First-principles data

rev-vdW-DF2 run on α-cristobalite SiO2(101) surface with 4.9 single silanol groups per nm², band of the Si-O stretch of OH bonded to Hf and Si (one mode per cell) at the reacting site before the step O-HfCl(OH)2* + H2O → O-Hf(OH)3* + HCl (earlier: HfCl4 binds at O-H and loses Cl as HCl, then H2O replaces the grafted group's Cl with OH, releasing HCl (twice)), cell covering 1.6 square nanometres finished: average length of the bonds undergoing the stretching vibration = 1.687 Å